Computed values

formula; functional; TO phonon at Γ [cm⁻¹]; experimental value
magnesium monoxide (MgO); r²SCANh; 405; zone-centre TO phonon = 398 cm⁻¹ (300 K, absorption spectra)